{"formula": "lithium nickel manganese oxide (Li₂NiMnO₄)", "sg": "P2/c, No. 13", "xc": "GGA-PBE", "crystallographic density D_x [g/cc]": 4.54, "formation energy with respect to competing phases [meV atom⁻¹]": 58, "cohesion energy [eV/atom]": 4.70}
{"formula": "intermetallic PaNiPt₂", "sg": "Pnma, No. 62", "case": "treated as non-magnetic", "xc": "r2SCAN meta-GGA", "crystallographic density D_x [g/cc]": 16.69, "cohesion energy [eV/atom]": 6.46, "DOS at the Fermi level [per eV per atom]": 0.70}
{"formula": "Tl2MoCl5", "sg": "I4/mcm", "xc": "r2SCAN+U+rVV10", "crystallographic density D_x [g/cc]": 5.18}
{"formula": "NaMn₂SbO₆", "sg": "C2/m, No. 12", "xc": "r2SCAN meta-GGA", "crystallographic density D_x [g/cc]": 4.32, "formation energy with respect to competing phases [meV atom⁻¹]": 91, "cohesion energy [eV/atom]": 4.54}
{"formula": "PuSnAsP", "sg": "P4/nmm, No. 129", "xc": "GGA-PBE", "crystallographic density D_x [g/cc]": 8.06, "formation energy with respect to competing phases [meV atom⁻¹]": 115, "cohesion energy [eV/atom]": 3.76, "DOS at the Fermi level [per eV per atom]": 1.96}
{"formula": "potassium nickel arsenide (KNiAs)", "sg": "Pnma, No. 62", "xc": "r2SCAN meta-GGA", "crystallographic density D_x [g/cc]": 3.78, "formation energy with respect to competing phases [meV atom⁻¹]": 10, "cohesion energy [eV/atom]": 3.23, "DOS at the Fermi level [per eV per atom]": 0.41}
{"formula": "copper nickel sulfide (CuNiS₄)", "sg": "P2/m, No. 10", "xc": "GGA-PBE", "crystallographic density D_x [g/cc]": 4.36, "cohesion energy [eV/atom]": 3.60, "DOS at the Fermi level [per eV per atom]": 0.53}
{"formula": "Fe₂BrF₅", "sg": "P4/nbm, No. 125", "xc": "r2SCAN+U+rVV10", "crystallographic density D_x [g/cc]": 3.77, "formation energy with respect to competing phases [meV atom⁻¹]": 56}